Simulation summary

compound & space group & theory & result \\
\hline
Cu$_3$Pt$_3$Co & Imm2 & SevenNet-l3i5 (machine-learned potential) & volume 13 Å³/atom \\
InAu$_2$Lu & Fm$\bar{3}$m & LDA+SOC & density of states within about 0.2 eV of the Fermi level 0.397 states/eV per atom; mean Fermi velocity 8.682 10⁵ m/s \\